At the ωB97X-D3(BJ) level, gaseous Mo(CO)4(SMe2)⁺ (doublet, cation of: tetracarbonyl(dimethyl sulfide)molybdenum) shows a largest C-Mo-S angle of 173 degrees.